Simulation summary

TlLa(SO4)2 (space group R-3m) by r²SCAN => mean Bader charge (Tl) 0.90 e, mean Bader charge (La) 2.33 e, mean Bader charge (S) 4.07 e, mean Bader charge (O) -1.42 e
CsF$_5$O$_4$U$_2$ (space group Cmcm) by r²SCAN => formation energy -3.5 eV per atom
Bi$_6$Ca$_5$Ga (space group C2/m) by r2SCAN+rVV10 => field gradient Vzz (Ga) 2.28 ×10²¹ V/m², field gradient's asymmetry (Ga) 0.86, quadrupole coupling size (Ga) 9.43 MHz, highest NQR line (Ga) 5.27 MHz
ZnAl2Se4 (space group Pm) by r2SCAN+rVV10 => electron effective mass 0.20 electron masses
RuY$_2$Zr (space group Imm2) by r²SCAN => reflectance (450 nm) 50 %, reflectance (550 nm) 51 %, reflectance (633 nm) 52 %, reflectance (650 nm) 53 %
C$_{18}$H$_8$BrClF$_2$O$_3$ (space group P$\bar{1}$) by r2SCAN+rVV10 shifted to the HSE06 gap => refractive index at 589 nm (at 46° from b) 1.76, refractive index at 589 nm (nearly perpendicular to the ab plane) 1.98, refractive index at 589 nm (at 26° from a) 2.11
CuF$_6$NaRh (space group P4$_2$nm) by HSE06 => sizes of the largest moments within atomic spheres (Cu) 0.84 μB
CsCdGaBr4 (space group P21/m) by r2SCAN+rVV10 shifted to the HSE06 gap => refractive index at 589 nm (along b) 1.97, refractive index at 589 nm (at 52° from a) 2.01, refractive index at 589 nm (at 28° from c) 2.05